Simulation summary

Task: estimate the RPBE result for the (100) face of GaAg (space group No. 62).
Answer: surface formation energy 0.35 J/m2